Simulation summary

At the r2SCAN level, Ni2Si3 (nickel silicide) (P63/mmc, hexagonal) shows a volume of 12.8 Å³ per atom.
At the r2SCAN+rVV10 level, CsPbYBr6 (cesium lead yttrium bromide) (P312, trigonal) shows a volume of 41.4 Å³ per atom.
According to r2SCAN, Rb2PrGdO4 (P-3m1) has a volume of 18.5 Å³ per atom.
According to r2SCAN+rVV10, C14H14Cu2I2N4 (C2/c, monoclinic) has a volume of 11.6 Å³ per atom.
At the r2SCAN level, HfTiMn (Amm2) shows a volume of 17.5 Å³ per atom.
At the r2SCAN+U level, Ga3Pu(BO3)4 (C2) shows a volume of 9.8 Å³ per atom.
At the r2SCAN level, BaSrCuGe2Si (Fmmm, orthorhombic) shows a volume of 24.9 Å³ per atom.
At the r2SCAN level, Zr6PtSi2 (zirconium platinum silicide) (P-62m, hexagonal) shows a volume of 20.0 Å³ per atom.